Formula & Space group & Method & Heat of formation [eV per atom] \\
\hline
Hf5Rh4Cu & P4/mmm & PET-MAD-S 1.6 (machine-learned potential) & -0.72 \\
Ti3NbNiCu3 & Pmm2 & SevenNet-0 (machine-learned potential) & -0.16 \\
Ti4Co3Ni & Amm2 & SevenNet-0 (machine-learned potential) & -0.42 \\
HfV2Mo3Si3 & Amm2 & PBEsol & -0.48 \\
La2AgF8 & C2/m & SevenNet-l3i5 (machine-learned potential) & -3.31 \\
Sr4PoS3 & Pm-3m & PBEsol & -1.90 \\
Zn2HgS3 & Cmc21 & PBEsol & -0.61 \\
ordered AlAs0.5Sb0.5 & Pmc21 & PET-MAD-S 1.6 (machine-learned potential) & -0.40 \\